First-principles data

[r2SCAN] orthorhombic Al1 La3 Tl2 Y3 Zn3 [Imm2]: density = 6.845 g/cm³, mean distance to the nearest neighbour = 3.208 Å, lattice constant a = 5.314 Å, lattice constant b = 15.96 Å, lattice constant c = 7.524 Å, mean distance from the Tl site to its 8 nearest neighbours = 3.282 Å
[EAM (force field)] Zr3AgAu5Al3 [Imm2]: bulk modulus = 105 GPa
[HSE06] tetragonal Ag2 Y1 [I4/mmm]: lowest optical phonon at the zone centre (negative if imaginary) = 101.9 cm⁻¹
[LDA] rhombohedral As2 Bi5 In7 [R3m]: density of states within about 0.4 eV of the Fermi level = 0.141 states/eV per atom
[PBEsol] tetragonal Al2 Se4 Sr1 [I422] (remark: without LO-TO splitting): top optical phonon = 416 cm⁻¹
[r2SCAN+D4] orthorhombic Ba3 Ca1 Cl1 Sb1 Te2 [Immm]: mean electron mass = 0.40 electron masses
[LDA] trigonal Hf1 Pt1 S6 Zr1 [P3m1], +0.75% isotropic strain within the (0001) plane: energy relative to the unstrained cell = 1.350 meV/atom, mean in-plane stress, positive in tension = 1.458 GPa
[WC] tetragonal ordered Sn0.25Si0.25Ge0.5 [P-4m2], -0.75% isotropic strain within the (001) plane (remark: doubtful: the gap is so narrow that the bands may be crossed or inverted): calculated smallest direct gap = 0.017 eV
[MACE-MPA-0 (machine-learned potential)] rhombohedral Ge1 Pd3 Sr2 [R-3m]: lowest optical phonon at the zone centre (negative if imaginary) = 52.55 cm⁻¹
[PET-MAD-S 1.6 (machine-learned potential)] tetragonal B3 P2 Sb1 [P-4m2] (remark: without LO-TO splitting): top optical phonon = 777 cm⁻¹
[HSE06] tetragonal In8 N1 P7 [P-4m2]: calculated smallest direct gap = 0.706 eV
[PBEsol] HfTiP [P-62m]: lowest optical phonon at the zone centre (negative if imaginary) = 115.1 cm⁻¹, resistivity from phonons at 300 K (in the basal plane) = 85.49 μΩ cm, resistivity from phonons at 300 K (along c) = 109.2 μΩ cm, electron-phonon coupling constant λ = 0.391, electrons' mean free path at 300 K = 3.191 nm